Computed values

r2SCAN predicts that Ca2In3As3 (calcium indium arsenide) (P4mm) has an enthalpy of formation of -0.5 eV atom⁻¹.